Formula, Case, Method, Result
first intermediate in the aqueous cleavage of the Sc-O bond of Sc(OH)2(H2O)-OSi(OH)3 (a cluster model of a silicate of Sc) by HCl, "3 further explicit waters, etchant at 1 mol/L, its parts already together, a path on which the metal first binds the new group; at this point: with the bond whole and a new group other than water on the metal", ωB97M-V/SMD//B3LYP-D4, Wiberg bond order between the central Sc and the leaving O 0.66; IAO charge on the central Sc atom 1.25 e; IAO atomic charge on the departing O atom -0.99 e; new-bond Sc–Cl Wiberg index 0.71
second transition state for Sc–O bond cleavage in the Sc₂O₃ cluster model Sc(OH)₂(H₂O)-OSc(OH)₂(H₂O) by HF and H₃O⁺ in aqueous solution, "3 further explicit waters, etchant at 1 mol/L, its parts already together, a path on which the metal first binds the new group; at this point: Sc-O breaks", ωB97M-V/SMD//B3LYP-D4, Wiberg bond order between the central Sc and the leaving O 0.10